Simulation summary

Task: estimate the DFT-HSE06 result for CsRb2Au3SbAs (Cm, No. 8) (remark: doubtful: it includes the strain energy of another functional's geometry).
Answer: formation energy referenced to the R-3m phases of CsRb2Au3Sb2 and CsRb2Au3As2 0.666 meV per atom

Task: estimate the r2SCAN0 result for Cs2Rb4Au6Sb3As (Pm) (remark: doubtful: it includes the strain energy of another functional's geometry).
Answer: formation energy referenced to the R-3m phases of CsRb2Au3Sb2 and CsRb2Au3As2 1.911 meV per atom